Simulation summary

Calculations on Mg3HgS4 (P-43m) (+3% biaxial strain in the (110) plane) with DFT-PBEsol (remark: without LO-TO splitting) yield a top zone-centre optical mode of 327 cm-1.

With DFT (LDA), we obtain for NbWMoSi6 (Fmm2) a near-Fermi-level density of states (DOS, window half-width ≈ 0.2 eV) of 0.289 states/eV per atom.

With DFT-PBEsol, we obtain for CoRh2Pt (I-4m2) a magnetization M of 0.56 μ_B/atom.

With DFT-PBEsol, we obtain for Cu2AgPt (#99) (with the lattice vectors of NiAgCu2) an in-plane ρλ product of 7.664 10⁻¹⁶ Ω m² and a (ρλ)_c of 10.50 10⁻¹⁶ Ω m².

Calculations on ZrTaFe2 (P4/mmm) (on the lattice of ZrTaRu2) with HISS yield a magnetization M of 0.86 μ_B/atom.

Calculations on HgMgTe2 (#38) with hybrid DFT (HSE06) yield a calculated energy band gap of 1.23 eV.

Calculations on Mg2Sc3Ag (P4/mmm) with DFT (r2SCAN) yield a (ρλ)_c of 16.27 10⁻¹⁶ Ω m².

With optB88-vdW, we obtain for Ni5Al3 (Cmmm) (+1% biaxial strain in the (010) plane) a near-Fermi-level density of states (DOS, window half-width ≈ 0.2 eV) of 0.492 states/eV per atom, an elastic strain energy of 1.591 meV per atom and a mean in-plane stress σ_∥ (positive = tensile) of 2.125 GPa.